Calculated properties

iridium aluminum silicide Ir3AlSi3 (P41, tetragonal), (102) face | GGA-PBEsol | surface energy: 2.06 J/m2
K4SiSe2S2(010) slab (P21212, orthorhombic) | r²SCAN+rVV10 (remark: perhaps lowered by a distortion) | surface energy: 0.30 J/m2
intermetallic Rh5Cu3Ga11(0001) slab (R3m, rhombohedral) | r²SCAN | surface energy: 1.16 J/m2
molybdenum palladium gold nitride Mo4PdAuN2 (P-3m1, trigonal), (0001) face | r²SCAN | surface energy: 1.11 J/m2
AgSr4LiAs2Te2(021) slab (Pmmn, orthorhombic) | r²SCAN+rVV10 | surface energy: 0.76 J/m2
calcium copper antimonide CaCuSb (P63/mmc, hexagonal), (11-24) face | r²SCAN | surface energy: 0.79 J/m2
radium palladium silicide RaPdSi (P213, cubic), (100) face | GGA-PBEsol | surface energy: 0.93 J/m2
PtSbAs(011) slab (Pnma, orthorhombic) | r²SCAN | surface energy: 0.76 J/m2
Mo7Nb2C6O2N2(10-11) slab (P63/mmc, hexagonal) | r²SCAN (remark: perhaps lowered by a distortion) | surface energy: 3.69 J/m2
mercury indium telluride Hg5In2Te8 (I-4m2, tetragonal), (001) face | r²SCAN+rVV10 | surface energy: 0.31 J/m2
intermetallic TaIr3Pd2(0001) slab (P-3m1, trigonal) | r²SCAN | surface energy: 1.40 J/m2
intermetallic SrCu9Al4(10-10) slab (R3c, rhombohedral) | r²SCAN | surface energy: 1.39 J/m2
lead zinc telluride PbZn31Te32 (P-4m2, tetragonal), (114) face | r²SCAN+rVV10 | surface energy: 0.48 J/m2
yttrium hafnium nitride Y3Hf5N9 (Cm, monoclinic), (31-3) face | r²SCAN | surface energy: 1.31 J/m2
MgLaNaTeO6(011) slab (P21, monoclinic) | r²SCAN | surface energy: 1.13 J/m2
zirconium tungsten carbide ZrWC2 (P63/mmc, hexagonal), (11-28) face | r²SCAN | surface energy: 2.81 J/m2